Within r2SCAN ΔSCF on r2SCAN+rVV10 geometries, an I atom (bonded to Ti; one of 4 alike) of intact adsorbed TiI4 on Si(100)-(2×1) with every dimer capped by one OH and one H, the OH groups aligned on one side of the row (adsorbate coverage of 0.85 per nm²) (remark: not checked against measurements; the surface is metastable, as it has a lower form) is found to have an initial-state part of the I 3d5/2 shift (relative to I bonded to Ti in gaseous titanium tetraiodide) of -0.81 eV.